Computed values

TaNb2Ru (#123) by DFT-r2SCAN -> width of hyperbolic range 0.00 eV, mean interband ε2 from 800 to 2500 nm 58